{"formula": "Si(100)-(2×1), with one H on each dimer atom", "case": "etch step (*Ge)2(*SiH)SiH + HCl(g) → (*Ge)(*SiH)SiHCl + *GeH (HCl breaking the Si-Ge back bond; Ge in place of two of the site's Si neighbours), 1.18 nm² cell", "xc": "rev-vdW-DF2//r2SCAN+rVV10", "remark": "not checked against measurements", "initial-state adsorption energy E_ads (negative values indicate binding) [eV]": -0.17, "ΔE_rxn (separated reactants → product) [eV]": -0.09}
{"formula": "amorphous SiO₂ slab terminated with OH at an areal density of 4.1 nm⁻²", "case": "etch step (*O)SiF3 + MeOH(g) → *OH + SiF3(OCH3)(g) (MeOH breaking the last Si-O back bond; once the site has reacted with 2 HF), initial d(Si-F) = 1.56, 1.57, 1.57 Å and d(Si-O) = 1.60 Å at the reacting Si, 1.60 Å bond broken, cell area 1.45 nm²", "xc": "rev-vdW-DF2//r2SCAN+rVV10", "remark": "not checked against measurements; one patch of a glass that a learned potential made; one site of one small amorphous model; the surface is metastable, as it has a lower form", "binding energy of the reactant to the surface (negative if bound) [eV]": -0.69, "ΣE(isolated products) − ΣE(isolated reactants) [eV]": 0.28, "reaction energy from separated reactants to separated products at the most favorable site found [eV]": 0.04, "ΔE (separated reactants → adsorbed products) [eV]": -0.34}
{"formula": "otherwise H-saturated Si(110)", "case": "reaction Si2H6(g) → Si2H5* + H* (dissociative adsorption) at two bonded surface atoms (bare Ge and bare Ge), surface cell area 1.25 nm²", "xc": "HSE06-D3(BJ)//r2SCAN+rVV10", "remark": "not checked against measurements", "binding energy before reaction (negative if bound) [eV]": -0.58, "reaction energy ΔE, separated reactants → product [eV]": -1.98}